First-principles data

SiO2 on (1-100) 4H-SiC, Si atom (bonded to 2 O at 1.66 to 1.73 Å and 1 C at 1.99 Å; 2.7 Å from the defect's centre; 1.4 Å into the amorphous SiO2 from the interface) at interstitial C (charge -1; spin moment 1 μB; 0.9 Å into the 4H-SiC from the interface) in a stack by HSE06 hybrid DFT (remark: one small model of the interface; includes a wider rearrangement of the stack; atoms move off their sites) => ground-state IAO charge of Si 0.72 e
SiO2/Si(001) stack (structure 2), Si atom (bonded to 4 O at 1.62 to 1.65 Å; 3.9 Å from the defect's centre; 2.3 Å into the amorphous SiO2 from the other interface) at interstitial H (charge +1; 5.4 Å into the amorphous SiO2 from the interface) in a stack by HSE06 hybrid DFT (remark: one small model of the interface) => ground-state IAO charge of Si 1.84 e